Computed values

Compound & Space group & Theory & Theoretical band-gap energy [eV] \\
\hline
Cs2PbHgF6 & Fm-3m, No. 225 & hybrid DFT (HSE06) & 3.50 \\
Ru2OF5 & P3121 & DFT (r2SCAN) & 0.60 \\
Sr3Mn2N4 & Pnna, No. 52 & hybrid DFT (HSE06) & 1.36 \\
Rb3CaHg2F9 & P-3m1, No. 164 & hybrid DFT (HSE06) & 3.95 \\
NpS2Cl2 & C2/m & hybrid DFT (HSE06) & 1.94 \\
Cm5Tc2O12 & C2/m, No. 12 & hybrid DFT (HSE06) & 1.16 \\
TlBrCl4 & C2/c, No. 15 & hybrid DFT (HSE06) & 2.68 \\
KVTeO6 & P-31c, No. 163 & hybrid DFT (HSE06) & 3.01 \\